At the r2SCAN level, Hf3WN6 (Ia-3, #206) shows a formation energy per atom of -1.44 eV atom⁻¹.
According to r2SCAN+rVV10, Ba2Nd2Zn2H (I-4) (remark: 4f moments left out; the magnetic order is undecided) has a maximum magnetic moment on an individual atom of 0.04 μ_B, a saturation magnetisation μ_0M_s of 0.05 T and an abs(P(EF)) of 2 %.